Ga2IrRhSr (#119) was studied in r2SCAN meta-GGA, where its average volume per atom equals 19.2 Å^3/atom. Within r2SCAN meta-GGA, Sn3Cd3La2 (#47) is found to have an average volume per atom of 26.7 Å^3/atom. Within r2SCAN meta-GGA, TiV3Ge2C2 (P3m1) is found to have an average volume per atom of 12.1 Å^3/atom. Within r2SCAN meta-GGA, Pt3Sr4P (#25) is found to have an average volume per atom of 26.8 Å^3/atom.